DFT results

compound, symmetry, case, functional, remark, E_vac − EF [eV]
Nb-Mo-Pt compound NbMoPt4, Pmmm, "(110) facet, 4.5 Å film", DFT (PBEsol), -, 4.97
Zr-Nb-In compound Zr2NbIn, -, "film, in (110) orientation,, about 12 Å thick, with Al for the outermost In", HSE06 hybrid DFT, -, 4.20
Ca-Mg-Au compound CaMg4Au2, P4_2/mnm, "(001) facet, 4.4 Å film", r2SCAN meta-GGA, doubtful, 3.53
Ni-Cu compound Ni3Cu2, R-3m, "(10-11) facet, 6.4 Å film", optB88-vdW, -, 4.73